Calculated properties

[rev-vdW-DF2//r2SCAN+rVV10] clean Rh(100) surface after uptake of 20.9 H atoms/nm², removal of one surface atom as Rh(g), 1.15 nm² surface cell (remark: not checked against measurements; an upper bound; r2SCAN+rVV10's magnetism here may be an artefact): E_removal (easiest site found, any ligands from the surface) = 7.78 eV
[r2SCAN+rVV10] Ge(100)-(2×1) slab, one OH plus one H per dimer, every OH on the same row side, after Cl substitution of 0.8 OH per square nanometre, removal of one surface atom as GeCl(g), 1.28 nm² surface cell (remark: not checked against measurements; an upper bound): E_removal (easiest site found, any ligands from the surface) = 5.04 eV
[r2SCAN+rVV10] originally bare (0001) face of alpha-Al₂O₃ with 2.9 oxygen atoms removed per square nanometer and 2 Cl put in place of each, removal of one surface atom as AlCl3(g), 1.37 nm² surface cell (remark: not checked against measurements; a rebuilt layer, which a real surface needn't reach; an upper bound): E_removal (easiest site found, any ligands from the surface) = 5.73 eV
[rev-vdW-DF2//r2SCAN+rVV10] O-exchanged, initially bare ZrN(100) (4.8 N nm⁻² replaced), removal of one surface atom as Zr(g), 0.84 nm² surface cell (remark: not checked against measurements; an upper bound): E_removal (easiest site found, any ligands from the surface) = 7.89 eV
[rev-vdW-DF2//r2SCAN+rVV10] W(110) with 10.6 × 10¹⁴ Cl atoms/cm² adsorbed onto its 0.5 ML (2×1) phase of threefold-hollow O, removal of one surface atom as WCl5(g), 1.13 nm² surface cell (remark: not checked against measurements; a rebuilt layer, which a real surface needn't reach; an upper bound): E_removal (easiest site found, any ligands from the surface) = 0.14 eV
[r2SCAN+rVV10] initially bare Si(111), with adatoms and rest atoms (2×2), after adsorbing 2.0 HBr per nm², removal of one surface atom as SiBr(g), 1.53 nm² cell (remark: not checked against measurements; a rebuilt layer, which a real surface needn't reach; an upper bound): E_removal (easiest site found, any ligands from the surface) = 4.66 eV
[RPBE//r2SCAN+rVV10] initially bare Nb(110), after adsorbing 3.3 I per nm², removal of one surface atom as NbI3(g), 0.92 nm² cell (remark: not checked against measurements; an upper bound): E_removal (easiest site found, any ligands from the surface) = 7.79 eV
[r2SCAN+rVV10] initially bare tetragonal SrTiO3(001), SrO-ended, after replacing 9.9 O per nm² by 2 F each, removal of one surface atom as TiF4(g), 1.21 nm² cell (remark: not checked against measurements; a rebuilt layer, which a real surface needn't reach; an upper bound): E_removal (easiest site found, any ligands from the surface) = 4.93 eV
[HSE06//r2SCAN+rVV10] initially bare MgO(100), after adsorbing 8.5 HCl per nm², removal of one surface atom as MgCl2(g), 1.41 nm² cell (remark: not checked against measurements; a rebuilt layer, which a real surface needn't reach; an upper bound): E_removal (easiest site found, any ligands from the surface) = 2.83 eV
[RPBE//r2SCAN+rVV10] Br-covered CoSi₂(111), Si-Co-Si trilayer terminated (3.6 Br per nm², starting from the bare surface), removal of one surface atom as CoBr3(g), 1.10 nm² surface cell (remark: not checked against measurements; an upper bound): E_removal (easiest site found, any ligands from the surface) = 3.77 eV
[RPBE//r2SCAN+rVV10] rearranged, otherwise bare β-Ga₂O₃(010) slab with H adatoms at an areal density of 20.4 nm⁻², removal of one surface atom as H2O(g), 1.37 nm² surface cell (remark: not checked against measurements; a rebuilt layer, which a real surface needn't reach; an upper bound): E_removal (easiest site found, any ligands from the surface) = 0.21 eV
[RPBE//r2SCAN+rVV10] H-covered 4H-SiC(0001) face (H:Si = 1:1 in the top layer) after 9.2 H per nm² are replaced by Br, removal of one surface atom as SiBr(g), 0.98 nm² surface cell (remark: not checked against measurements; a rebuilt layer, which a real surface needn't reach; an upper bound; on the hexagonally stacked one of this polytype's two terraces): E_removal (easiest site found, any ligands from the surface) = 5.05 eV
[RPBE//r2SCAN+rVV10] clean Ru(101̄0) surface after uptake of 8.7 Br atoms/nm², removal of one surface atom as RuBr3(g), 0.92 nm² surface cell (remark: not checked against measurements; an upper bound; r2SCAN+rVV10's magnetism here may be an artefact): E_removal (easiest site found, any ligands from the surface) = 4.44 eV
[r2SCAN+rVV10] fluorinated hexagonal La₂O₃(0001) model with F, restructured, after 2.5 O per nm² were each replaced by 2 F, removal of one surface atom as LaF3(g), 1.20 nm² surface cell (remark: not checked against measurements; a rebuilt layer, which a real surface needn't reach; an upper bound): E_removal (easiest site found, any ligands from the surface) = 5.26 eV
[r2SCAN+rVV10] O-exchanged, initially bare NbN(100) (1.3 N nm⁻² replaced), removal of one surface atom as NbO(g), 0.78 nm² surface cell (remark: not checked against measurements; a rebuilt layer, which a real surface needn't reach; an upper bound): E_removal (easiest site found, any ligands from the surface) = 7.46 eV
[HSE06//r2SCAN+rVV10] aminated monoclinic HfO2(001), with 3.8 bridging NH2 and 3.8 bridging OH per nm², after adsorbing 7.6 HF per nm², removal of one surface atom as HfF4(g), 1.05 nm² cell (remark: not checked against measurements; a rebuilt layer, which a real surface needn't reach; an upper bound; the starting surface has a lower form): E_removal (easiest site found, any ligands from the surface) = 4.62 eV